DFT results

At the PBEsol ΔSCF on r2SCAN geometries level, the complex formed by a La-for-Hf substitution and a P-for-Si substitution in hafnon (HfSiO4) (charge -2, atom: P with 3 O at 1.57 Å and 1 Si at 2.30 Å, part of the defect) (remark: such values missed their lab check, which had only other elements) shows a P 2p XPS chemical shift vs. P on the Si site (q = +1) of -2.97 eV.
At the r2SCAN ΔSCF level, the complex formed by a P-for-N substitution and the Li interstitial in wurtzite GaN (charge +1, atom: P with 4 Ga at 2.21 to 2.23 Å and 1 Li at 2.54 Å, part of the defect) (remark: such values missed their lab check, which had only other elements) shows a P 2p XPS chemical shift vs. P on the Ga site (q = +2) of -5.62 eV, an initial-state term of ΔEB(P 2p) (reference: P on the Ga site, defect charge +2) of -5.16 eV and a final-state contribution to the P 2p core-level shift relative to P on the Ga site in charge state +2 of -0.46 eV.